r2SCAN+rVV10 predicts that C14H11N5 (P-1) has an elastic stiffness constant C11 of 28.5 GPa, an elastic stiffness constant C12 of 10.8 GPa, an elastic stiffness constant C13 of 9.3 GPa, an elastic stiffness constant C22 of 15.6 GPa, an elastic stiffness constant C23 of 11.7 GPa and an elastic stiffness constant C33 of 28.8 GPa.
r2SCAN+rVV10 gives C14H14Cl2N2O4Zn (C2/c) a nearest-neighbour H–O distance of 1.02 Å, a nearest-neighbour N–H distance of 1.02 Å, a nearest-neighbour H–C distance of 1.08 Å, a nearest-neighbour C–O distance of 1.24 Å, a minimum C–C interatomic distance of 1.38 Å and a nearest-neighbour N–Zn distance of 2.04 Å.
r2SCAN with spin–orbit coupling predicts that AgH4MoNS4 (I-4) has a spin-splitting energy ΔE (VB) of 9 meV and a conduction-electron spin splitting of 0.00 meV.
r²SCAN gives In2RuY3 (Cmmm) a worst-axis resistivity scaling figure of merit ρ0 × λ of 30.9 ×10⁻¹⁶ Ω m².
r2SCAN+U predicts that Ca2FeO6V (P21/c) has a nearest-neighbour V–O distance of 1.87 Å, a nearest-neighbour Fe–O distance of 2.00 Å and a nearest-neighbour Ca–O distance of 2.33 Å.
r²SCAN predicts that Sc8P3NS4 (R-3m) has a Sc-3d N(EF) per eV per Sc atom of 0.60, a P-3p N(EF) per eV per P atom of 0.062, a N-2p N(EF) per eV per N atom of 0.044 and a S-3p N(EF) per eV per S atom of 0.067.
r2SCAN+rVV10 gives CuLaSe3Sn (P21/m) an effective hole mass 15° away from the [10−1] direction of 0.74 m_e, an effective hole mass parallel to b of 0.89 m_e and an effective hole mass 14° away from the [101] direction of 0.99 m_e.
r2SCAN+rVV10 predicts that the 121Sb Mössbauer spectrum of Y6Sb3AsSe2 (C2/m) has an average isomer shift relative to InSb of 1.63 mm/s.
r²SCAN predicts that Ga4MnS8Zn (C2) has a gallium 4p occupation number per atom of 1.7, a sulfur 3p occupation number per atom of 4.7 and a mean energy of the filled sulfur 3p states measured from the valence band edge of -2.53 eV.
r2SCAN+U gives TiGeF6 (Fm-3m) a me* (DOS) of 28 m_e, a NC (300 K) of 3.7e+21 per cm³, an energy separation to the next conduction band of 0.00 eV, a mh* of 0.68 m_e, a DOS effective mass m*_DOS (holes) of 1.7 m_e and an effective valence band density of states (300 K) of 5.6e+19 per cm³.
r²SCAN gives ZrSnSb (P4/nmm) a K0 of 93 GPa.
r²SCAN gives CrMgSe2 (P4/mmm) a L* of 42, an a* value of -5, a colour coordinate b* of -12 and a CIE 1976 a,b chroma of 13.
r2SCAN+rVV10 predicts that RbAc2PaS6 (R3) has a calculated SOC-corrected minimum direct gap of 2.07 eV.
r2SCAN+rVV10 gives K3AgAu2Cl9 (P-3m1) a free-carrier plasma energy without interband screening of 2.65 eV, a lowest principal unscreened plasma frequency of 2.20 eV, a lowest-energy plasmon of 2.27 eV, a width Δ(ħω) of the transparency band above the plasmon of 1.64 eV, a −Re(ε)/Im(ε) at a wavelength of 633 nm of 1.3 and a solar absorptance of an opaque sample of 48 %.
r²SCAN predicts that Ca4In5 (P63/mmc) has a K0 of 36 GPa.
r2SCAN+rVV10 gives NbPdTe5 (Pnma) an electronic density of states at the Fermi level N(EF) of 0.28 per eV per atom.
r²SCAN gives AuCa5Zn4 (P4/mmm) a total DOS at the Fermi energy calculated with SOC of 0.60 per eV per atom.
r2SCAN+U predicts that RaNpO3 (Imma) has an average atomic basin volume of radium from Bader analysis of 27.3 Å³, an average atomic basin volume of neptunium from Bader analysis of 16.2 Å³ and an average atomic basin volume of oxygen from Bader analysis of 15.0 Å³.
r2SCAN+rVV10 gives Ba2Cl7Sc (P21) a me* (DOS) of 4.8 m_e, a NC (300 K) of 2.6e+20 per cm³, an energy separation to the next conduction band of 0.00 eV, a mh* of 6.8 m_e, a DOS effective mass m*_DOS (holes) of 4.5 m_e and an effective valence band density of states (300 K) of 2.4e+20 per cm³.
r²SCAN predicts that AlBa2O6Te (R-3m) has a barium 5p occupation number per atom of 5.9, a mean energy of the filled barium 5p states measured from the valence band edge of -12.29 eV, an aluminum 3p occupation number per atom of 0.6, a mean energy of the filled aluminum 3p states measured from the valence band edge of -4.84 eV, a tellurium 5s occupation number per atom of 1.2 and a mean energy of the filled tellurium 5s states measured from the valence band edge of -9.32 eV.
r²SCAN gives Fe4PdRh (F-43m) a local magnetic moment on Fe of 2.90 Bohr magnetons, a local magnetic moment on Rh of 0.81 Bohr magnetons and a local magnetic moment on Pd of 0.33 Bohr magnetons.
r2SCAN+rVV10 gives Co2La2Si (R-3m) a bulk modulus of 38.4 GPa.
r²SCAN predicts that O12Sc6W (R-3) has a hole effective mass in the ab plane of 4.1 m_e and a mh* (∥ c) of 1.3 m_e.
r2SCAN shifted to the HSE06 gap gives IrO6Sc2 (P42/mnm) a zero-frequency electronic refractive index of 2.70, an ion-clamped dielectric constant of 7.30, a refractive index at a wavelength of 589 nm of 3.32, a long-wavelength birefringence of 0.108, a birefringence Δn at 589 nm of 0.277 and a photon energy at which the direct absorption coefficient reaches 1 μm⁻¹ of 1.60 eV.